{"compound": "potassium- and Ta-codoped perovskite BaTiO₃ (2 K for Ba, 2 Ta for Ti, 8 f.u.)", "system": "one quasi-random structure, cell and atomic positions fully optimized", "method": "HSE06 on r2SCAN+rVV10 geometries", "remark": "not checked against measurements", "ΔE vs. 0.75 BaTiO₃ (perovskite) + 0.25 KTaO₃ (perovskite) [meV per formula unit]": 36.1}